Computed values

Calculations on NOPF₆ (P2₁2₁2₁) with r2SCAN+rVV10 yield a G-modulus of 9 GPa and a Young's modulus of elasticity of 23 GPa. Calculations on Ta₄Cu₂O₁₁ (C2/c) with PBEsol yield a G-modulus of 58 GPa and a Young's modulus of elasticity of 159 GPa. Calculations on NiLi₄H₄ (P4₂/n) with r2SCAN yield a G-modulus of 27 GPa and a Young's modulus of elasticity of 64 GPa. With r2SCAN, we obtain for rock-salt YSb (Fm-3m) a G-modulus of 40 GPa and a Young's modulus of elasticity of 100 GPa. Calculations on Co2Ni5Si14 (C2/m) with r2SCAN yield a G-modulus of 88 GPa and a Young's modulus of elasticity of 227 GPa. Calculations on Zn₃BaGeN₄ (Cm) with r2SCAN yield a G-modulus of 67 GPa and a Young's modulus of elasticity of 171 GPa. Calculations on Sn₃Sr₄O₁₀ (I4/mmm) with r2SCAN yield a G-modulus of 87 GPa and a Young's modulus of elasticity of 218 GPa. With r2SCAN+U, we obtain for Ni₃SiO₆ (R3) a G-modulus of 121 GPa and a Young's modulus of elasticity of 307 GPa. With r2SCAN, we obtain for Ti4Be5Si3 (Pmn21) a G-modulus of 113 GPa and a Young's modulus of elasticity of 270 GPa. Calculations on Sc₂GeSe (R-3m) with r2SCAN yield a G-modulus of 51 GPa and a Young's modulus of elasticity of 125 GPa. With r2SCAN, we obtain for Zn₂Ag₆Si (P-62m) a G-modulus of 37 GPa and a Young's modulus of elasticity of 100 GPa. With PBEsol, we obtain for Hf4InGaC2 (P-6m2) a G-modulus of 103 GPa and a Young's modulus of elasticity of 250 GPa.